Simulation summary

## calcium ferrite-type MgAl2O4 (Pnma), interstitial Mg
r2SCAN with HSE06 band edges results
remark: further charges may be stable
unpaired electrons (charge +2): 0.00
unpaired electrons (charge +1): 1
unpaired electrons (charge 0): 0.00